First-principles data

At the BEEF-vdW level, a neutral In_Al center (site 4 of 4) in triclinic Al4 In2 P1 Sb5 in P1 (relative to the pure elements, supercell of 24 atoms) (remark: doubtful: it includes the strain energy of another functional's geometry) shows a formation energy of 0.5 eV.

According to r2SCAN+rVV10, a neutral Mo_Sn center (site 1 of 2) in orthorhombic Mo1 Nb1 S8 Sn2 in Pmm2 (relative to the pure elements, supercell of 24 atoms) has a formation energy of -1.6 eV.

At the DFT-r2SCAN level, a neutral V_Pd center (site 4 of 5) in tetragonal Ag3 Pd12 Rh1 in P4/mmm (relative to the pure elements, supercell of 32 atoms) shows a formation energy of 1.3 eV.

At the DFT-r2SCAN level, a neutral V_Se center (next to 3 Co) in monoclinic Co1 O2 Se2 Sr2 Zn1 in Cm (relative to the pure elements, supercell of 32 atoms) (remark: doubtful: the cell, or its vacuum, may be too small for this result) shows a formation energy of 4.3 eV.

According to DFT-r2SCAN, a neutral Te_Pb center in monoclinic Cd3 Pb1 Se2 Te2 in Pm (relative to the pure elements, supercell of 32 atoms) has a formation energy of 2.1 eV.

At the DFT-HSE06 level, a neutral Al_Be center in tetragonal Al1 Be1 In1 Se4 in I-4 (relative to the pure elements, supercell of 56 atoms) (remark: doubtful: it includes the strain energy of another functional's geometry) shows a formation energy of 0.8 eV.

At the DFT-HSE06 level, a neutral V_O center (site 2 of 2) in rhombohedral Cr2 Ni1 O6 Ti1 in R3 (relative to the pure elements, supercell of 40 atoms) (remark: doubtful: it includes the strain energy of another functional's geometry) shows a formation energy of 5.4 eV.

According to rev-vdW-DF2, a neutral V_Sr center (10-fold site) in tetragonal Au2 N1 Sr4 in I4/mmm (relative to the pure elements, supercell of 35 atoms) (remark: doubtful: it includes the strain energy of another functional's geometry) has a formation energy of 1.9 eV.

According to MACE-MPA-0 (machine-learned potential), a neutral S_W center (6-fold site) in a sheet of S1 Te1 W1 (relative to the pure elements, supercell of 36 atoms) has a formation energy of 2.8 eV.

At the PET-OMat-S (machine-learned potential) level, a neutral V_S center (next to 1 Bi, 2 In and 1 Zn) in orthorhombic Bi1 In1 S4 Zn1 in Imma (relative to the pure elements, supercell of 28 atoms) shows a formation energy of 1.4 eV.

At the DFT-r2SCAN level, a neutral N vacancy (next to 3 Hf and 3 Nb) in Hf3ZrNb2N6 in P-6m2 (48-atom cell, from the pure elements) (remark: doubtful) shows a formation energy of 3.1 eV.

According to DFT-r2SCAN, a neutral Al_Cu center in rhombohedral Al6 Ba2 Cu1 Pd1 in R-3m (relative to the pure elements, supercell of 40 atoms) (remark: doubtful) has a formation energy of 0.1 eV.